1. Ca3MgO12 (C2): HSE06 density ρ 3.040 g/cm^3, average distance from each atom to its closest neighbor 1.644 Å, lattice constant a 12.74 Å, b lattice parameter 5.594 Å, length of lattice vector c 5.765 Å, conventional unit-cell parameter β 116.5 degrees
2. SnGe4C2Si (I-4): HSE06 density ρ 5.544 g/cm^3, average distance from each atom to its closest neighbor 2.144 Å, lattice constant a 5.253 Å, length of lattice vector c 10.02 Å, average distance d_avg from Ge to the 4 nearest atoms 2.263 Å, average distance d_avg from C to the 4 nearest atoms 2.040 Å
3. GeCSi6 (Cmm2): r2SCAN density ρ 2.801 g/cm^3, average distance from each atom to its closest neighbor 2.139 Å, lattice constant a 3.683 Å, b lattice parameter 9.043 Å, length of lattice vector c 9.013 Å, average distance d_avg from Ge to the 4 nearest atoms 2.263 Å
4. CoPtAl2 (P4/mmm): r2SCAN density ρ 9.908 g/cm^3, average distance from each atom to its closest neighbor 2.577 Å, average distance d_avg from Co to the 8 nearest atoms 2.577 Å, average distance d_avg from Pt to the 8 nearest atoms 2.577 Å